Computed values

Q: What does DFT (PBEsol) give for MgLaCd (Cmcm) (remark: doubtful: the cell and its end members may not have kept one structure)?
A: The excess enthalpy over a mechanical mixture of I4/mmm MgLa2 and I4/mmm MgCd2 is -174.6 meV per atom.